{"formula": "BaPbTeO6", "sg": "P312", "xc": "r²SCAN with spin–orbit coupling", "valence spin splitting [meV]": 6, "conduction spin splitting [meV]": 0.00}
{"formula": "Ba2LaInO5", "sg": "Cmc21", "xc": "r²SCAN with spin–orbit coupling", "valence spin splitting [meV]": 44, "conduction spin splitting [meV]": 0.00}
{"formula": "Rb4YAc3O8", "sg": "R-3m", "xc": "r²SCAN with spin–orbit coupling", "valence spin splitting [meV]": 0.00, "valence spin splitting coefficient α [eV Å]": 0.00, "conduction spin splitting [meV]": 0.00, "conduction spin splitting coefficient α [eV Å]": 0.00}
{"formula": "K2AgI3", "sg": "Pnma", "xc": "r²SCAN with spin–orbit coupling", "valence spin splitting [meV]": 0.00, "valence spin splitting coefficient α [eV Å]": 0.00, "conduction spin splitting [meV]": 0.00, "conduction spin splitting coefficient α [eV Å]": 0.00}
{"formula": "FrRbI2", "sg": "R-3m", "xc": "r²SCAN with spin–orbit coupling", "valence spin splitting [meV]": 0.00, "valence spin splitting coefficient α [eV Å]": 0.00, "conduction spin splitting [meV]": 0.00, "conduction spin splitting coefficient α [eV Å]": 0.00}
{"formula": "Sb(SO4)F3", "sg": "P212121", "xc": "r²SCAN with spin–orbit coupling", "valence spin splitting [meV]": 0.00, "conduction spin splitting [meV]": 0.00}
{"formula": "tin(II) metaphosphate (SnP2O6)", "sg": "P21/c", "xc": "r²SCAN with spin–orbit coupling", "valence spin splitting [meV]": 0.00, "valence spin splitting coefficient α [eV Å]": 0.00, "conduction spin splitting [meV]": 0.00, "conduction spin splitting coefficient α [eV Å]": 0.00}
{"formula": "SrTiF6·2H2O", "sg": "P21/c", "xc": "r²SCAN with spin–orbit coupling", "valence spin splitting [meV]": 0.00, "valence spin splitting coefficient α [eV Å]": 0.00, "conduction spin splitting [meV]": 0.00, "conduction spin splitting coefficient α [eV Å]": 0.00}
{"formula": "Ra2NBr", "sg": "R-3m", "xc": "r²SCAN with spin–orbit coupling", "valence spin splitting [meV]": 0.00, "valence spin splitting coefficient α [eV Å]": 0.00, "conduction spin splitting [meV]": 0.00, "conduction spin splitting coefficient α [eV Å]": 0.00}
{"formula": "MgRhF5", "sg": "C2/c", "xc": "r²SCAN with spin–orbit coupling", "valence spin splitting [meV]": 0.00, "valence spin splitting coefficient α [eV Å]": 0.00, "conduction spin splitting [meV]": 0.00, "conduction spin splitting coefficient α [eV Å]": 0.00}
{"formula": "RbK2Br3", "sg": "Immm", "xc": "r²SCAN with spin–orbit coupling", "valence spin splitting [meV]": 0.00, "valence spin splitting coefficient α [eV Å]": 0.00, "conduction spin splitting [meV]": 0.00, "conduction spin splitting coefficient α [eV Å]": 0.00}
{"formula": "SrScH5", "sg": "C2/c", "xc": "r²SCAN with spin–orbit coupling", "valence spin splitting [meV]": 0.00, "valence spin splitting coefficient α [eV Å]": 0.00, "conduction spin splitting [meV]": 0.00, "conduction spin splitting coefficient α [eV Å]": 0.00}
{"formula": "Sc2Ni2BiSb", "sg": "Pm", "xc": "r²SCAN with spin–orbit coupling", "valence spin splitting [meV]": 0.00, "conduction spin splitting [meV]": 8, "conduction spin splitting coefficient α [eV Å]": 0.18}
{"formula": "MgIn2F8", "sg": "C2/m", "xc": "r²SCAN with spin–orbit coupling", "valence spin splitting [meV]": 0.00, "valence spin splitting coefficient α [eV Å]": 0.00, "conduction spin splitting [meV]": 0.00, "conduction spin splitting coefficient α [eV Å]": 0.00}
{"formula": "Ba4PoSe3", "sg": "Pmmm", "xc": "r²SCAN with spin–orbit coupling", "valence spin splitting [meV]": 0.00, "valence spin splitting coefficient α [eV Å]": 0.00, "conduction spin splitting [meV]": 0.00, "conduction spin splitting coefficient α [eV Å]": 0.00}
{"formula": "Rb2Pb2AsP", "sg": "P3m1", "xc": "r²SCAN with spin–orbit coupling", "valence spin splitting [meV]": 86, "conduction spin splitting [meV]": 210, "conduction spin splitting coefficient α [eV Å]": 2.2}
{"formula": "C4H3KN2O2S", "sg": "P2/c", "xc": "r²SCAN with spin–orbit coupling", "valence spin splitting [meV]": 0.00, "valence spin splitting coefficient α [eV Å]": 0.00, "conduction spin splitting [meV]": 0.00, "conduction spin splitting coefficient α [eV Å]": 0.00}
{"formula": "Ga2SnBr6", "sg": "R3", "xc": "r²SCAN with spin–orbit coupling", "valence spin splitting [meV]": 0.00, "conduction spin splitting [meV]": 170}
{"formula": "Bi2O2(SO3)", "sg": "P1", "xc": "r²SCAN with spin–orbit coupling", "valence spin splitting [meV]": 8, "valence spin splitting coefficient α [eV Å]": 0.26, "conduction spin splitting [meV]": 510}
{"formula": "C13H12O2S2", "sg": "P21", "xc": "r²SCAN with spin–orbit coupling", "valence spin splitting [meV]": 3, "conduction spin splitting [meV]": 1}
{"formula": "C14H16", "sg": "P-1", "xc": "r²SCAN with spin–orbit coupling", "valence spin splitting [meV]": 0.00, "valence spin splitting coefficient α [eV Å]": 0.00, "conduction spin splitting [meV]": 0.00, "conduction spin splitting coefficient α [eV Å]": 0.00}
{"formula": "C10H16O4S2", "sg": "P-1", "xc": "r²SCAN with spin–orbit coupling", "valence spin splitting [meV]": 0.00, "valence spin splitting coefficient α [eV Å]": 0.00, "conduction spin splitting [meV]": 0.00, "conduction spin splitting coefficient α [eV Å]": 0.00}
{"formula": "Cs3LiP2O7", "sg": "C2221", "xc": "r²SCAN with spin–orbit coupling", "valence spin splitting [meV]": 4, "conduction spin splitting [meV]": 0.00}
{"formula": "SrGe2S5", "sg": "Fd-3m", "xc": "r²SCAN with spin–orbit coupling", "valence spin splitting [meV]": 0.00, "valence spin splitting coefficient α [eV Å]": 0.00, "conduction spin splitting [meV]": 0.00, "conduction spin splitting coefficient α [eV Å]": 0.00}